First-principles data

binary-encounter-Bethe (BEB) theory on G0W0 levels//ωB97X-D3(BJ) predicts that gaseous Ru(PH3) (name: (phosphine)ruthenium) (remark: not checked against measurements; a species has a lower, rearranged form) has a peak total electron-impact ionisation cross-section of 14.3 Å² and an electron energy E_max at peak ionization cross section of 60 eV. binary-encounter-Bethe (BEB) theory on G0W0 levels//ωB97X-D3(BJ) predicts that gaseous Rh(hfac)(CO) (name: carbonyl(hexafluoroacetylacetonato)rhodium) (remark: not checked against measurements) has a peak total electron-impact ionisation cross-section of 27.4 Å² and an electron energy E_max at peak ionization cross section of 99 eV. binary-encounter-Bethe (BEB) theory on G0W0 levels//ωB97X-D3(BJ) predicts that gaseous IrF3Cl (name: chlorotrifluoroiridium) (remark: not checked against measurements) has a peak total electron-impact ionisation cross-section of 11.5 Å² and an electron energy E_max at peak ionization cross section of 97 eV. binary-encounter-Bethe (BEB) theory on G0W0 levels//ωB97X-D3(BJ) gives gaseous SiClI (name: chloroiodosilylene) (remark: this method missed its lab check) a peak total electron-impact ionisation cross-section of 12.6 Å². binary-encounter-Bethe (BEB) theory on G0W0 levels//ωB97X-D3(BJ) predicts that gaseous Hf(NMe2)3 (name: tris(dimethylamido)hafnium) (remark: not checked against measurements) has a peak total electron-impact ionisation cross-section of 32.3 Å² and an electron energy E_max at peak ionization cross section of 70 eV. binary-encounter-Bethe (BEB) theory on G0W0 levels//ωB97X-D3(BJ) gives gaseous HfO(OH) (name: hydroxooxohafnium) (remark: not checked against measurements) a peak total electron-impact ionisation cross-section of 8.96 Å² and an electron energy E_max at peak ionization cross section of 76 eV. binary-encounter-Bethe (BEB) theory on Hartree-Fock orbitals with an ωB97M-V threshold predicts that gaseous GeH2(NMe2) (name: (dimethylamido)dihydridogermanium) (remark: this method missed its lab check) has a peak total electron-impact ionisation cross-section of 12.0 Å². binary-encounter-Bethe (BEB) theory on Hartree-Fock orbitals with an ωB97M-V threshold gives gaseous AlCl(OH) (name: chloro(hydroxo)aluminium) (remark: this method missed its lab check) a peak total electron-impact ionisation cross-section of 7.74 Å². binary-encounter-Bethe (BEB) theory on G0W0 levels//ωB97X-D3(BJ) predicts that gaseous BH3(CO) (name: carbonyltrihydridoboron) (remark: this method missed its lab check) has a peak total electron-impact ionisation cross-section of 6.00 Å². binary-encounter-Bethe (BEB) theory on G0W0 levels//ωB97X-D3(BJ) gives gaseous IrCp(CO)(PH3) (name: carbonyl(cyclopentadienyl)(phosphine)iridium) (remark: not checked against measurements) a peak total electron-impact ionisation cross-section of 28.1 Å² and an electron energy E_max at peak ionization cross section of 70 eV. binary-encounter-Bethe (BEB) theory on G0W0 levels//ωB97X-D3(BJ) predicts that gaseous ZrCl(OH) (name: chloro(hydroxo)zirconium) (remark: not checked against measurements; a ground state's spin is unsure) has a peak total electron-impact ionisation cross-section of 11.4 Å² and an electron energy E_max at peak ionization cross section of 67 eV. binary-encounter-Bethe (BEB) theory on G0W0 levels//ωB97X-D3(BJ) predicts that gaseous CF3CHFCHF2 (name: 1,1,1,2,3,3-hexafluoropropane) (remark: this method missed its lab check) has a peak total electron-impact ionisation cross-section of 12.1 Å². binary-encounter-Bethe (BEB) theory on G0W0 levels//ωB97X-D3(BJ) predicts that gaseous WF2Cl3 (name: trichlorodifluorotungsten) (remark: not checked against measurements) has a peak total electron-impact ionisation cross-section of 16.5 Å² and an electron energy E_max at peak ionization cross section of 78 eV. binary-encounter-Bethe (BEB) theory on G0W0 levels//ωB97X-D3(BJ) predicts that gaseous GeMe(NMe2) (name: (dimethylamido)(methyl)germanium) (remark: this method missed its lab check) has a peak total electron-impact ionisation cross-section of 15.9 Å². binary-encounter-Bethe (BEB) theory on G0W0 levels//ωB97X-D3(BJ) gives gaseous ZrH3 (name: zirconium trihydride) (remark: not checked against measurements) a peak total electron-impact ionisation cross-section of 7.32 Å² and an electron energy E_max at peak ionization cross section of 56 eV. binary-encounter-Bethe (BEB) theory on G0W0 levels//ωB97X-D3(BJ) predicts that gaseous ReO3(OMe) (name: methoxotrioxorhenium) (remark: not checked against measurements) has a peak total electron-impact ionisation cross-section of 13.2 Å² and an electron energy E_max at peak ionization cross section of 92 eV. binary-encounter-Bethe (BEB) theory on G0W0 levels//ωB97X-D3(BJ) gives gaseous WS2 (name: tungsten disulfide) (remark: not checked against measurements; a ground state's spin is unsure) a peak total electron-impact ionisation cross-section of 14.1 Å² and an electron energy E_max at peak ionization cross section of 58 eV. binary-encounter-Bethe (BEB) theory on G0W0 levels//ωB97X-D3(BJ) predicts that gaseous InF3(CO) (name: carbonyltrifluoroindium) (remark: this method missed its lab check) has a peak total electron-impact ionisation cross-section of 10.2 Å². binary-encounter-Bethe (BEB) theory on G0W0 levels//ωB97X-D3(BJ) gives gaseous Sn(OMe) (name: methoxotin) (remark: this method missed its lab check) a peak total electron-impact ionisation cross-section of 9.63 Å². binary-encounter-Bethe (BEB) theory on G0W0 levels//ωB97X-D3(BJ) gives gaseous GaMe2(OtBu) (name: (tert-butoxo)dimethylgallium) (remark: this method missed its lab check) a peak total electron-impact ionisation cross-section of 23.1 Å². binary-encounter-Bethe (BEB) theory on G0W0 levels//ωB97X-D3(BJ) predicts that gaseous ZnCl(OiPr) (name: chloro(isopropoxo)zinc) (remark: this method missed its lab check) has a peak total electron-impact ionisation cross-section of 16.2 Å². binary-encounter-Bethe (BEB) theory on G0W0 levels//ωB97X-D3(BJ) predicts that gaseous SiH2(OH)2 (name: dihydroxysilane) (remark: this method missed its lab check) has a peak total electron-impact ionisation cross-section of 7.46 Å². binary-encounter-Bethe (BEB) theory on G0W0 levels//ωB97X-D3(BJ) predicts that gaseous SiH2(NH2)2 (name: diaminosilane) (remark: this method missed its lab check) has a peak total electron-impact ionisation cross-section of 9.62 Å². binary-encounter-Bethe (BEB) theory on Hartree-Fock orbitals with an ωB97M-V threshold gives gaseous Ga(OEt)2 (name: diethoxogallium) (remark: this method missed its lab check) a peak total electron-impact ionisation cross-section of 16.3 Å². binary-encounter-Bethe (BEB) theory on Hartree-Fock orbitals with an ωB97M-V threshold predicts that gaseous As(NEtMe)2(OH) (name: bis(ethylmethylamino)(hydroxy)arsine) (remark: this method missed its lab check) has a peak total electron-impact ionisation cross-section of 25.2 Å². binary-encounter-Bethe (BEB) theory on G0W0 levels//ωB97X-D3(BJ) predicts that gaseous Al(OMe)2 (name: dimethoxoaluminium) (remark: this method missed its lab check) has a peak total electron-impact ionisation cross-section of 12.7 Å². binary-encounter-Bethe (BEB) theory on G0W0 levels//ωB97X-D3(BJ) gives gaseous CoCl2(AsH3) (name: (arsine)dichlorocobalt) (remark: not checked against measurements) a peak total electron-impact ionisation cross-section of 14.7 Å² and an electron energy E_max at peak ionization cross section of 76 eV. binary-encounter-Bethe (BEB) theory on G0W0 levels//ωB97X-D3(BJ) predicts that gaseous GaMe2(NEt2) (name: (diethylamido)dimethylgallium) (remark: this method missed its lab check) has a peak total electron-impact ionisation cross-section of 24.3 Å². binary-encounter-Bethe (BEB) theory on Hartree-Fock orbitals with an ωB97M-V threshold gives gaseous GeCl4(py) (name: tetrachloro(pyridine)germanium) (remark: this method missed its lab check) a peak total electron-impact ionisation cross-section of 26.0 Å². binary-encounter-Bethe (BEB) theory on G0W0 levels//ωB97X-D3(BJ) gives gaseous PCl2(OiPr) (name: dichloro(isopropoxy)phosphine) (remark: this method missed its lab check) a peak total electron-impact ionisation cross-section of 20.0 Å². binary-encounter-Bethe (BEB) theory on G0W0 levels//ωB97X-D3(BJ) gives gaseous NF2Br (name: bromodifluoroamine) (remark: this method missed its lab check) a peak total electron-impact ionisation cross-section of 7.73 Å². binary-encounter-Bethe (BEB) theory on G0W0 levels//ωB97X-D3(BJ) gives gaseous ScCl3(PH3) (name: trichloro(phosphine)scandium) (remark: not checked against measurements) a peak total electron-impact ionisation cross-section of 18.7 Å² and an electron energy E_max at peak ionization cross section of 66 eV.